bare (111)-oriented gold surface, ordered monolayer of the carboxylic acid C12H22O2 (R-COOH → RCOO* + ½ H2, R = undec-10-enyl), molecular coverage 3.92 nm⁻², 2 per periodic cell / optB88-vdW on rev-vdW-DF2 geometries (remark: this kind of calculation missed its lab check; such changes were mostly too negative; noisy by about 0.05 eV; without the herringbone reconstruction) / change in work function after coating (Δφ) -0.56 eV
bare (111)-oriented platinum surface, ordered monolayer of the phosphonic acid C6H6F9O3P (R-PO(OH)2 → RPO3H* + ½ H2, R = 1H,1H,2H,2H-perfluorohexyl), molecular coverage 3.75 nm⁻², 1 per periodic cell / optB88-vdW on rev-vdW-DF2 geometries (remark: this kind of calculation missed its lab check; such changes were mostly too negative; noisy by about 0.05 eV) / change in work function after coating (Δφ) 0.06 eV
bare monoclinic ZrO2(001) substrate, ordered monolayer of the amine C12H27N (R-NH2 → RNH2*, R = dodecyl), molecular coverage 2.48 nm⁻², 2 per periodic cell / optB88-vdW on rev-vdW-DF2 geometries (remark: this kind of calculation missed its lab check; such changes were mostly too negative; the surface may rebuild to a lower form; includes a rearrangement of the surface) / coating-induced vacuum level shift without band bending -1.46 eV
bare α-Al2O3(0001), ordered monolayer of the thiol C18H38S (R-SH → RS* + H*, R = octadecyl, H* on a surface anion), 2.56 molecules per nm², 1 per cell / optB88-vdW on rev-vdW-DF2 geometries (remark: this kind of calculation missed its lab check; such changes were mostly too negative) / coating-induced vacuum level shift without band bending 0.83 eV